Task: estimate the PBEsol result for monoclinic Ga3InSbAs3 (space group Pm, No. 6).
Answer: bulk elastic modulus 60 GPa

Task: estimate the PBEsol result for cubic CdNaCs2F6 (space group Fm-3m, No. 225).
Answer: bulk elastic modulus 37 GPa

Task: estimate the PBEsol result for LiIn2SbTe2 (space group I-4m2).
Answer: bulk elastic modulus 31 GPa

Q: What does PBEsol give for Ir2PtZn4 (space group Cmmm)?
A: The bulk elastic modulus is 183 GPa.

Q: What does r2SCAN give for cubic RuScK2O6 (space group Fm-3m, No. 225)?
A: The bulk elastic modulus is 145 GPa.

Q: What does PBEsol give for CrAg5 (space group Cmmm)?
A: The bulk elastic modulus is 115 GPa.

Q: What does PET-OMat-S+D3(BJ) (machine-learned potential) give for ScYO4 (space group Cm)?
A: The bulk elastic modulus is 163 GPa.

Q: What does MACE-MPA-0 (machine-learned potential) give for CaCu2 (space group Imma)?
A: The bulk elastic modulus is 50 GPa.

Task: estimate the rVV10 result for Sn3Ge2S10 (space group P-3m1).
Answer: bulk elastic modulus 38 GPa

Q: What does PET-OMat-S (machine-learned potential) give for tetragonal Cd2AgBO4 (space group I-42m, No. 121)?
A: The bulk elastic modulus is 117 GPa.

Q: What does PET-OMAD-S (machine-learned potential) give for Sr2PdPtGe6 (space group Amm2)?
A: The bulk elastic modulus is 79 GPa.

Task: estimate the HSE06 result for Ru5Ge (space group P2/m).
Answer: bulk elastic modulus 289 GPa